First-principles data

PBEsol run on (010)-oriented LiBeBO3 surface (P-1, no. 2), thickness t = 11.9 Å finished: mean nearest-neighbour distance = 1.491 Å, film thickness (nucleus to nucleus) = 11.00 Å, shortest interatomic distance = 1.309 Å
r2SCAN run on (010)-oriented RuNiGe2 surface (Pmn2_1, no. 31), thickness t = 5.6 Å finished: mean nearest-neighbour distance = 2.392 Å, film thickness (nucleus to nucleus) = 4.548 Å, shortest interatomic distance = 2.388 Å
PBE+D3(BJ) run on Sn2NBr (Pmn21), sheet, 1 layer finished: mean nearest-neighbour distance = 2.386 Å, height difference Δz between the highest and lowest atoms = 8.610 Å, lattice parameter a = 3.642 Å, lattice parameter b = 4.602 Å
PBEsol run on (11-20)-oriented Pb2SSe surface (R-3m, no. 166), thickness t = 6.4 Å finished: mean nearest-neighbour distance = 2.893 Å, film thickness (nucleus to nucleus) = 4.200 Å, shortest interatomic distance = 2.857 Å
PBEsol run on (110)-oriented CoPt2Ni surface (Pmmm, no. 47), thickness t = 4.3 Å finished: mean nearest-neighbour distance = 2.531 Å, film thickness (nucleus to nucleus) = 2.163 Å, shortest interatomic distance = 2.486 Å
r2SCAN run on (110)-oriented zinc-blende ZnS surface, thickness t = 7.6 Å finished: mean nearest-neighbour distance = 2.272 Å, film thickness (nucleus to nucleus) = 6.003 Å, shortest interatomic distance = 2.256 Å
PBE run on (100)-oriented FeNi6 surface (C2/m, no. 12), thickness t = 4.1 Å finished: mean nearest-neighbour distance = 2.407 Å, film thickness (nucleus to nucleus) = 3.291 Å, shortest interatomic distance = 2.386 Å
PBEsol run on Heusler MnNi2Sn (Fm-3m), (110) surface, 4.2 Å film finished: mean nearest-neighbour distance = 2.477 Å, film thickness (nucleus to nucleus) = 2.627 Å, shortest interatomic distance = 2.434 Å
PBE run on (110)-oriented MnIrB4 surface (Pmm2, no. 25), thickness t = 9.7 Å (remark: doubtful) finished: mean nearest-neighbour distance = 1.859 Å, film thickness (nucleus to nucleus) = 7.986 Å, shortest interatomic distance = 1.673 Å
PBEsol run on (001)-oriented NiCu2 surface (I4/mmm, no. 139), thickness t = 5.3 Å finished: mean nearest-neighbour distance = 2.455 Å, film thickness (nucleus to nucleus) = 3.409 Å, shortest interatomic distance = 2.455 Å
PBE run on (11-20)-oriented Cd2AsCl surface (P3m1, no. 156), thickness t = 9.0 Å finished: mean nearest-neighbour distance = 2.584 Å, film thickness (nucleus to nucleus) = 7.826 Å, shortest interatomic distance = 2.536 Å
PBEsol run on (11-20)-oriented ZnTe surface (P6_422, no. 181), thickness t = 7.8 Å finished: mean nearest-neighbour distance = 2.593 Å, film thickness (nucleus to nucleus) = 6.773 Å, shortest interatomic distance = 2.528 Å
PBE run on (11-20)-oriented MoN surface (P6_3/mmc, no. 194), thickness t = 7.1 Å finished: mean nearest-neighbour distance = 2.102 Å, film thickness (nucleus to nucleus) = 5.609 Å, shortest interatomic distance = 2.047 Å
PBE run on Ti2O, (10-11) film, about 11 Å thick, with Co for the outermost Ti finished: mean nearest-neighbour distance = 2.056 Å, height difference Δz between the highest and lowest atoms = 9.685 Å, distance from a substituted site to the nearest host atom in the film = 2.170 Å
LDA run on CaMoO4 (I41/a), (001) surface, 11.1 Å film finished: mean nearest-neighbour distance = 1.860 Å, film thickness (nucleus to nucleus) = 10.09 Å, shortest interatomic distance = 1.741 Å
PBEsol run on (001)-oriented rock-salt KCl surface (Fm-3m, no. 225), thickness t = 9.3 Å finished: mean nearest-neighbour distance = 3.100 Å, film thickness (nucleus to nucleus) = 6.246 Å, shortest interatomic distance = 3.088 Å
r2SCAN run on (11-20)-oriented KBiS2 surface (R-3m, no. 166), thickness t = 12.3 Å finished: mean nearest-neighbour distance = 2.742 Å, film thickness (nucleus to nucleus) = 11.08 Å, shortest interatomic distance = 2.562 Å
r2SCAN run on (100)-oriented BaZn2P2 surface (I4/mmm, no. 139), thickness t = 5.9 Å finished: mean nearest-neighbour distance = 2.540 Å, film thickness (nucleus to nucleus) = 4.287 Å, shortest interatomic distance = 2.276 Å
LDA run on (010)-oriented ZrTiSi2 surface (Pmc2_1, no. 26), thickness t = 5.1 Å finished: mean nearest-neighbour distance = 2.489 Å, film thickness (nucleus to nucleus) = 4.173 Å, shortest interatomic distance = 2.372 Å
PBEsol run on (11-20)-oriented Al2PAs surface (R3m, no. 160), thickness t = 11.8 Å finished: mean nearest-neighbour distance = 2.375 Å, film thickness (nucleus to nucleus) = 10.53 Å, shortest interatomic distance = 2.325 Å
PBEsol run on (111)-oriented bcc Fe surface, thickness t = 5.6 Å finished: mean nearest-neighbour distance = 2.345 Å, film thickness (nucleus to nucleus) = 4.628 Å
LDA run on (001)-oriented face-centered cubic Ru surface, thickness t = 5.6 Å finished: mean nearest-neighbour distance = 2.594 Å, film thickness (nucleus to nucleus) = 3.598 Å, shortest interatomic distance = 2.594 Å
r2SCAN run on (0001)-oriented LuOF surface (R-3m, no. 166), thickness t = 18.6 Å finished: mean nearest-neighbour distance = 2.265 Å, film thickness (nucleus to nucleus) = 16.91 Å, shortest interatomic distance = 2.221 Å
PBE run on (001)-oriented W2MoSi6 surface (C2/m, no. 12), thickness t = 8.9 Å finished: mean nearest-neighbour distance = 2.532 Å, film thickness (nucleus to nucleus) = 8.081 Å, shortest interatomic distance = 2.454 Å